surface-bound SiI3OH on silicon-terminated Mo3Si(110) by optB88-vdW//rev-vdW-DF2 (remark: the same calculation in rev-vdW-DF2 missed its lab check) → adsorption energy E_ads (negative = bound) -2.34 eV, formation energy ΔEf with respect to gaseous H2O, SiH4, HI and H2 -5.25 eV
aqueous conversion of [Ce(HSO4)(H2O)7]²⁺ (square antiprismatic, doublet, ligand bound by 1 sulfuryl O, protonated at sulfuryl O) to [Ce(HSO4)(H2O)7]²⁺ (capped square antiprismatic, doublet, ligand bound by 2 sulfuryl O, protonated at sulfuryl O), ligand, in any protonation state: sulfate by r2SCAN-D4/SMD//B3LYP-D4 with no outer waters (remark: not checked against measurements; Ce's f orbital was held fixed, which can move it by several kJ/mol) → standard-state Gibbs free energy change (25 °C) 3.6 kJ mol⁻¹
the product complex of the gas-phase ligand exchange MoOF4 + Al(CH3)2Cl → MoOClF3 + Al(CH3)2F, singlet by ωB97X-D3(BJ) (ωB97X-V for some structures) → relative entropy at 298 K and 1 bar (vs. separated reactants) -173.6 J/(mol K)
YPdGa2 (Cmcm), relaxed using the r2SCAN functional, a the shortest axis and b the longest by HSE06 + Boltzmann transport with a constant relaxation time (remark: the same calculation in r2SCAN missed its lab check on Hall coefficients for a constant mean free path) → ordinary Hall coefficient R0 at 295 K in a weak field parallel to a (negative for electron-like carriers) 3.02 ×10⁻¹⁰ m³/C, low-field ordinary Hall constant at 295 K for a field applied along the b direction (positive if hole-like) 6.25 ×10⁻¹⁰ m³/C, low-field ordinary Hall coefficient RH at 295 K for B ∥ c 4.50 ×10⁻¹⁰ m³/C, direction-averaged ordinary low-field Hall coefficient RH at 295 K (negative for electrons) 4.59 ×10⁻¹⁰ m³/C
hydroxylated monoclinic HfO2(-111), with 2.3 terminal OH and 2.3 bridging OH per nm², N atom (in C6H17HfN2O; bonded to 2 C and Hf, and to Hf of the surface) of the adsorbed product of the step O-Hf(NEtMe)3* + H2O → O-Hf(NEtMe)2(OH)* + HNEtMe (earlier: Hf(NEtMe)4 binds at O-H and loses NEtMe as HNEtMe), coverage 0.76 per nm² by PBEsol ΔSCF on r2SCAN+rVV10 geometries (remark: not checked against measurements; the product may have lower forms) → N 1s core-electron binding energy (CEBE) relative to that of N with 2 C and one Hf as bonded neighbors in the free TEMAH molecule 0.23 eV
isolated neutral Rb–Ir atom pair, zero of energy at infinitely separated atoms, lowest electronic state obtained by scalar-relativistic Hartree-Fock (remark: not checked against measurements) → E_int at R = 0.35 Å 9683.4 eV, E_int at R = 0.4 Å 6668.5 eV, E_int at R = 0.45 Å 4699.3 eV, E_int at R = 0.5 Å 3335.2 eV, E_int at R = 0.6 Å 1765.6 eV, E_int at R = 0.7 Å 1016.2 eV
a-In–Ga–Zn–O with cation ratio In:Ga:Zn = 1:3:2, O atom (bonded to 1 In, 2 Ga and 1 Zn; 3.54 Å from the defect) at an O vacancy holding two H (charge 0; as two H on metals; the missing O was bonded to 1 Ga and 3 Zn; nearest metals Ga at 1.8 Å, Zn at 2.0 Å, Zn at 2.2 Å, Zn at 2.2 Å and Ga at 3.0 Å) by r2SCAN (remark: not checked against measurements; a learned potential made the glass; with the core hole its sign may differ) → initial-state O 1s core-level binding energy shift relative to the O average in the defect-free film 0.26 eV, initial-state O 1s core-level binding energy shift relative to the same atom in the defect-free structure 0.25 eV
single F-for-O substitution in amorphous-phase InGaZnO4, 4-site average, replaced O surrounded by 3 In and 1 Zn by HSE06 (remark: a learned potential made the glass; not checked against measurements; some sites trap no further electrons; some of its traps are shallow in r2SCAN, and may ionise in a larger cell) → (1+/1-) transition level below the conduction band -0.70 eV